InGaZnO$_4$ in a low-density amorphous state at 5.24 g/cm³, O atom (neighbours Ga at 1.87 Å (which has 4 O), Zn at 1.90 Å (4 O), Zn at 1.91 Å (4 O)), pristine structure from quench run 4, 1 eV line broadening, absolute energy scale set by the measured peak of ZnO
functional: r²SCAN with a full core hole
remark: such values missed their lab check; a learned potential made the glass
onset of the O K-edge absorption (where the cross-section reaches 0.25 Mb): 532.17 eV
centroid of the O K-edge absorption (over 528 to 548 eV): 538.65 eV
peak energy of the O K-edge absorption (1st of 3 peaks): 534.7 eV
peak energy of the O K-edge absorption (2nd of 3 peaks): 536.7 eV
peak energy of the O K-edge absorption (3rd of 3 peaks): 541.5 eV